First-principles data

Ba6Sr2MgCa3 (Imm2), +1.5% uniaxial strain parallel to [100] | DFT-r2SCAN | longest center-to-vertex distance in the Mg coordination polyhedron 4.061 Å | average lateral strain -0.392 %